Simulation summary

Compound & Symmetry & System & Method & (S²σ/τ)_max at T = 300 K [×10¹⁰ W/(m K² s)] & (S²σ/τ)_max at T = 600 K [×10¹⁰ W/(m K² s)] & (S²σ/τ)_max at T = 900 K [×10¹⁰ W/(m K² s)] \\
\hline
AlGaSeTe3Zn & P1 & free carriers (electrons) & r2SCAN + spin-orbit coupling & 5.3 & 19 & 36 \\